DFT results

InGaZnO₄ (amorphous, low density, 5.24 g/cm³), O atom (bonded to 1 In, 1 Ga and 2 Zn; 3.99 Å from the defect) at interstitial H (charge -1; as a hydroxyl; nearest metals Ga at 2.4 Å, Zn at 2.5 Å, Ga at 3.1 Å, Ga at 3.6 Å and Zn at 3.6 Å); LAK on r2SCAN geometries (remark: such values missed their lab check; a learned potential made the glass; it may ionize in a larger cell; metals trap two of the electrons, and in HSE06 such forms are almost never as stable as charge +1; includes a lasting rearrangement of the glass); ¹⁷O quadrupole coupling C_Q (eQV_zz/h): -1.83 MHz
amorphous In-Ga-Zn-O (In:Ga:Zn = 1:3:2), O atom (bonded to 1 In, 1 Ga and 1 Zn; 2.97 Å from the defect) at an O vacancy holding one H (charge -1; as H on metal; the missing O was bonded to 2 In and 1 Ga; nearest metals In at 1.4 Å, In at 1.8 Å, Ga at 2.3 Å, Zn at 3.4 Å and Zn at 3.4 Å); HSE06 on r2SCAN geometries (remark: such values missed their lab check; a learned potential made the glass; metals trap two of the electrons, and in HSE06 such forms are almost never as stable as charge +1); ¹⁷O quadrupole coupling C_Q (eQV_zz/h): 4.65 MHz
amorphous In-Ga-Zn-O (In:Ga:Zn = 4:1:1), O atom (bonded to 4 In; 2.74 Å from the defect) at an O vacancy holding two H (charge 0; as two H on metals; the missing O was bonded to 3 In and 1 Zn; nearest metals In at 2.1 Å, In at 2.1 Å, In at 2.1 Å, In at 3.3 Å and In at 3.8 Å); LAK on r2SCAN geometries (remark: such values missed their lab check; a learned potential made the glass; includes a lasting rearrangement of the glass); ¹⁷O quadrupole coupling C_Q (eQV_zz/h): 1.32 MHz
a-In-Ga-O (cation ratio In:Ga = 1:1), O atom (bonded to 2 In and 1 Ga at 1.83 to 2.12 Å), quenched sample no. 1, free of defects; r2SCAN with semicore states (remark: such values missed their lab check; a learned potential made the glass); ¹⁷O quadrupole coupling C_Q (eQV_zz/h): 6.07 MHz
amorphous In-Ga-Zn-O (In:Ga:Zn = 10:1:1), O atom (bonded to 3 In; 3.07 Å from the defect) at an O vacancy holding one H (charge -1; as H on metal; the missing O was bonded to 4 In; nearest metals In at 2.2 Å, In at 2.4 Å, In at 2.5 Å, In at 2.6 Å and In at 2.6 Å); HSE06 on r2SCAN geometries (remark: such values missed their lab check; a learned potential made the glass; it may ionize in a larger cell; metals trap two of the electrons, and in HSE06 such forms are almost never as stable as charge +1); ¹⁷O quadrupole coupling C_Q (eQV_zz/h): 5.07 MHz
a-Ga-Zn-O (cation ratio Ga:Zn = 2:1), O atom (bonded to 3 Ga at 1.87 to 1.93 Å) (the lower in coupling of 2 such), quenched sample no. 1, free of defects; HSE06 on r2SCAN geometries (remark: such values missed their lab check; a learned potential made the glass); ¹⁷O quadrupole coupling C_Q (eQV_zz/h): 5.76 MHz
amorphous In2O3, O atom (bonded to 4 In at 2.09 to 2.36 Å), defect-free, quenched sample 1; r2SCAN (remark: such values missed their lab check; a learned potential made the glass); ¹⁷O quadrupole coupling C_Q (eQV_zz/h): -2.06 MHz; η (EFG): 0.75
amorphous In-Ga-Zn-O (In:Ga:Zn = 2:1:1), O atom (bonded to 2 In and 1 Zn at 1.88 to 2.19 Å), quenched sample no. 4, free of defects; r2SCAN with semicore states (remark: such values missed their lab check; a learned potential made the glass); ¹⁷O quadrupole coupling C_Q (eQV_zz/h): 4.81 MHz